Calculations on BaBe2ZnB2O6F2 (space group P-3) (pressure: 8 GPa) with DFT-HSE06 yield an average volume per atom of 9.4 A^3/atom.
With DFT (LDA), we obtain for La2NiSnO6 (space group P4/mmm) (pressure: 3 GPa) an average DOS within approximately ±0.2 eV of the Fermi level of 0.149 states/eV per atom, a spin polarisation of the electronic states near the Fermi level of 0.76 % and a maximum local spin moment of 0.461 μB.
Calculations on CoNi3SiGe (space group P3m1) with DFT (LDA) (remark: doubtful: it includes the strain energy of another functional's geometry) yield a formation energy from the elements of -0.43 eV per atom.
With DFT-PBEsol, we obtain for Hf2CrMn (space group Fm-3m) an incompressibility of 153 GPa.